Simulation summary

Task: estimate the LDA result for a (2 1 1) slab of cubic Ir3Sn7 (Im-3m, no. 229).
Answer: specific surface energy 0.9 J m⁻²

Task: estimate the r²SCAN result for a (1 0 1) slab of tetragonal SrZn3Te4 (I-42m, no. 121).
Answer: specific surface energy 0.3 J m⁻²